First-principles data

| compound | symmetry | case | method | remark | result |
|---|---|---|---|---|---|
| elementary step *CH3C(CH2)NC(CH2)NCH(CH2)CH2 → *CH2CH(CH2)NC(CH2)NC(CH2)CH2 + *H on the Ni/Si-terminated (010) facet of NiSi in the cell setting with b < a < c | - | - | rev-vdW-DF2 | not checked against measurements | reaction energy (each species adsorbed separately) -0.16 eV |
| pristine Pd(111) | - | N atom (in C6H14NSi; bonded to 2 C and Si) of reacted SiH3(NiPr2) (split into C6H14NSi (on Pd) and 3 × H (on Pd)), coverage 0.95 × 10¹⁴ cm⁻² | r2SCAN+rVV10 | other products may be lower | shortest bond length N-C 1.48 Å; longest bond length N-C 1.49 Å; bond length N-Si 1.69 Å; height above the adsorbate-free surface's top heavy atom 3.3 Å |
| amorphous Ga-Zn oxide (Ga:Zn = 5:1) | - | O atom (bonded to 3 Ga; 3.27 Å from the defect) at interstitial H (charge +1; as a hydroxyl; nearest metals Ga at 2.3 Å, Zn at 2.3 Å, Ga at 2.6 Å, Ga at 2.7 Å and Ga at 2.8 Å) | DFT-r2SCAN | not checked against measurements; a learned potential made the glass; includes a lasting rearrangement of the glass; without the cell's charged background, about 0.2 eV higher per unit of positive charge; with the core hole its sign may differ | initial-state O 1s binding-energy shift (relative to its element's mean in the defect-free film) -0.16 eV; initial-state O 1s binding-energy shift (relative to the same atom without the defect) 0.04 eV |
| Ge(110) covered with hydrogen except at the reacting site | - | band of the twist of BH2 bonded to two Ge (mixed with the wag of H bonded to B and Ge; one mode per cell) at the reacting site after the step B2H6(g) → BH3* + BH3(g) (at two bonded surface atoms (bare Ge and bare Ge)), supercell cross-section 1.4 nm² | r2SCAN+rVV10 | not checked against measurements; the product may have lower forms | infrared intensity (per cell, field normal to the surface) 0.7 km/mol |
| Si dangling bond (backed by one Ge, one O and one Si) near the interface of HfO2/SiO2 on Si0.5Ge0.5(001) strained to Si | - | 0.7 Å into the Si0.5Ge0.5 from interface 1, the upper (001) face of Si0.5Ge0.5 against SiO2, total charge +1, reaction: Si-H → bare Si + H in a nearby bond | HISS | one path at one site in one model; the same calculation in HSE06 missed its lab check | energy of the transition state relative to the neutral passivated site alone and a hole at the valence edge of Si0.5Ge0.5 3.06 eV; energy of the final state relative to the neutral passivated site alone and a hole at the valence edge of Si0.5Ge0.5 2.13 eV |
| zinc-blende GaAs | F-43m | Si on Ga's site next to a vacancy of As, charge 0, Cs symmetry | DFT-r2SCAN | - | mean distance from Si to 3 As neighbours (for the defect's Si, 64-site cell, one k-point) 2.459 Å; net spin moment 0 μB |
| (001)-oriented monoclinic HfO2 on amorphous SiO2 | - | O atom (bonded to 4 Hf at 2.09 to 2.26 Å; 2.1 Å from the defect's centre; 5.2 Å into the monoclinic HfO2 from the interface) at interstitial H (charge -1; 4.5 Å into the monoclinic HfO2 from the interface) in a stack | HSE06 ΔSCF | atoms' shifts narrowly missed their lab check; one small model of the interface | core-level O 1s binding-energy shift (relative to the same atom without the defect) -0.63 eV |
| amorphous oxide with a metal composition of In:Ga:Zn = 1:3:2 | - | O atom (neighbours Ga at 2.01 Å (which has 5 O), Zn at 2.04 Å (4 O), In at 2.20 Å (4 O), In at 2.20 Å (5 O); 3.93 Å from the defect) at an O vacancy holding one H (charge 0; as H on metal; the missing O was bonded to 1 In and 2 Ga; nearest metals Ga at 1.8 Å, Ga at 2.0 Å, In at 2.4 Å, Zn at 3.3 Å and In at 3.6 Å) | HSE06 on r2SCAN geometries | a learned potential made the glass; this form is never the stable one in HSE06 | net s spin on the atom (in its PAW sphere) 0.015 electrons; net p spin on the atom (in its PAW sphere) 0.099 electrons |